First-principles data

ordered W0.5Mo0.5Ge0.5Si1.5(010) (No. 38), 4.6 Å thick by r²SCAN → surface energy σ 2.10 J m-2